Calculated properties

Calculations on O on C's site with added H near the interface of nitrided SiO2 on the polar faces of 4H-SiC (6.8 Å into the 4H-SiC from interface 1, the Si face, (0001), of 4H-SiC against nitrided SiO2) with HSE06 (remark: one site in one model; the passivant doesn't stay bonded at the defect) yield a net spin polarization N↑ − N↓ in charge state -1 of 0.00 Bohr magnetons.